DD-RSH-CAM gives a Si_P center in Ga₃AlP₄ [P-43m] (ordered phase of the alloy) a nearest-neighbor Si-Ga distance (charge state 0) of 2.38 Å and a displacement of Si from the lattice site in charge state 0 of 0.09 Å.